* gas-phase ligand exchange Pt(CH3)3Cp + BH3 → PtH(CH3)2Cp + BH2CH3: transition-state theory with Eckart tunneling on PBE0-D3(BJ)//ωB97X-D3(BJ) (remark: not checked against measurements) log₁₀[k_∞(100 °C)/(cm³ molec⁻¹ s⁻¹)] -21.6, log₁₀[k_∞(200 °C)/(cm³ molec⁻¹ s⁻¹)] -20.1, log₁₀[k_∞(300 °C)/(cm³ molec⁻¹ s⁻¹)] -19.0, log₁₀[k_∞(400 °C)/(cm³ molec⁻¹ s⁻¹)] -18.3
* formation of Co(SiH₃)₂(CO)₃ from Co(CO)₃ and Si₂H₆ by gas-phase oxidative addition: transition-state theory with Eckart tunneling on PW6B95-D3(BJ)//ωB97X-D3(BJ) (remark: the same calculation in ωB97M-V missed its lab check on rates; overstated, as the saddle lies below the reactants; may be far slower at low pressure) log₁₀[k_∞(100 °C)/(cm³ molec⁻¹ s⁻¹)] -11.4, log₁₀[k_∞(200 °C)/(cm³ molec⁻¹ s⁻¹)] -12.0, log₁₀[k_∞(300 °C)/(cm³ molec⁻¹ s⁻¹)] -12.3, log₁₀[k_∞(400 °C)/(cm³ molec⁻¹ s⁻¹)] -12.5